Simulation summary

PBEsol on r2SCAN+rVV10 geometries gives rocksalt MgO with 2 Ti_Mg and 4 Li_Mg per 16 f.u. (zero-stress geometry in C2/m, lowest-energy atomic arrangement found, axes chosen so that a_pc ≤ b_pc ≤ c_pc) (remark: not checked against measurements) a mean Born effective charge of Li along a of 1.06 e, a mean Born effective charge of Li along b of 1.06 e, a mean Born effective charge of Li along c of 1.21 e, a mean Born effective charge of O along a of -2.09 e, a mean Born effective charge of O along b of -2.09 e and a mean Born effective charge of O along c of -2.10 e.